Simulation summary

| Compound | Symmetry | Method | Remark | Highest zone-center phonon frequency [cm⁻¹] |
|---|---|---|---|---|
| Li₂CdPbBr₆ | R3 | DFT-PBEsol | without LO-TO splitting | 240 |